GaIn2N3 (Cm, #8), Ga-site Pb (site 2 of 2), Pb doping level: 25% by PBE+D3(BJ) -> calculated gap between the highest occupied and lowest unoccupied levels 0.000 eV